| Crystal | Space group | Method | Result |
|---|---|---|---|
| CNb$_2$ | No. 164 | BEEF-vdW | DOS within ~0.4 eV of E$_F$ 0.513 states/eV per atom |
| InV$_3$ | No. 223 | DFT (PBEsol) | atomic volume 14.8 A^3/atom |